C16H12Cl2O3 [Cc]
functional: r²SCAN+rVV10
formation energy relative to the convex hull: 236 meV/atom
cohesive energy of the solid: 5.12 eV/atom
mass density: 1.60 g/cm^3